## Au2Nb3 [I4/mmm, no. 139], +3% uniaxial deformation along [001]
r2SCAN results
N(E) within ~0.2 eV of E_F: 0.687 states/eV per atom
E_strained − E_unstrained: 8.457 meV atom⁻¹
uniaxial stress σ (positive in tension): 4.916 GPa

## V4CrCo3 [P4/mmm]
r2SCAN results
N(E) within ~0.2 eV of E_F: 0.633 states/eV per atom
spin polarisation near the Fermi level: 65.81 %
max. atomic spin moment m_s: 1.472 μB

## Mn2CaO3 [Cmmm, no. 65]
BEEF-vdW results
N(E) within ~0.2 eV of E_F: 0.401 states/eV per atom
spin polarisation near the Fermi level: -31.24 %
max. atomic spin moment m_s: 3.399 μB

## Co6MnTi [P4/mmm, no. 123]
v2-sregTM results
N(E) within ~0.2 eV of E_F: 1.148 states/eV per atom
spin polarisation near the Fermi level: -20.95 %
max. atomic spin moment m_s: 1.078 μB

## Al4W2Mo3 [P-3m1]
HSE06 results
N(E) within ~0.2 eV of E_F: 0.569 states/eV per atom

## Al2GaLa2Sb [P-6m2, no. 187]
LAK results
N(E) within ~0.2 eV of E_F: 0.214 states/eV per atom

## CuTiSc2 [P4/mmm, no. 123], -1.5% strain along [001], no Poisson relaxation
LDA results
N(E) within ~0.2 eV of E_F: 1.164 states/eV per atom
mean Fermi velocity ⟨v_F⟩: 2.427 10⁵ m/s

## Co4Al3Ga [P4/mmm], at 10 GPa
AM05 results
N(E) within ~0.2 eV of E_F: 0.472 states/eV per atom

## Ag2CuAl3 [P4/mmm], on the lattice of Rh2CuAl3
optB88-vdW results
N(E) within ~0.2 eV of E_F: 0.298 states/eV per atom

## NiPtBi3 [P21/m], +1.5% uniaxial strain along [001]
r2SCAN results
N(E) within ~0.2 eV of E_F: 0.462 states/eV per atom

## Cu2Ru2Co3 [C2/m, no. 12]
PBEsol results
N(E) within ~0.2 eV of E_F: 1.166 states/eV per atom
spin polarisation near the Fermi level: -13.39 %
max. atomic spin moment m_s: 1.298 μB

## Fe3TiY2Ge4 [C222, no. 21]
vdW-DF2 results
N(E) within ~0.2 eV of E_F: 0.775 states/eV per atom
spin polarisation near the Fermi level: -35.34 %
max. atomic spin moment m_s: 1.827 μB

## SnLa4Se3 [I4/mmm, no. 139], -0.75% uniaxial deformation along [110]
AM05 results
N(E) within ~0.2 eV of E_F: 0.449 states/eV per atom

## RuOsZr8 [P-1, no. 2], -1.6% uniaxial deformation along [001]
HISS results
N(E) within ~0.2 eV of E_F: 0.812 states/eV per atom

## Co8Ir [I4/mmm, no. 139]
r2SCAN results
N(E) within ~0.2 eV of E_F: 0.721 states/eV per atom
spin polarisation near the Fermi level: -61.59 %
max. atomic spin moment m_s: 1.993 μB

## InZn2Y2 [P4/mbm, no. 127]
HSE06 results
remark: doubtful
N(E) within ~0.2 eV of E_F: 0.519 states/eV per atom